Compound	Space group	Theory	Enthalpy of formation [eV atom⁻¹]
TiW3	Fm-3m	GGA-PBEsol	-0.08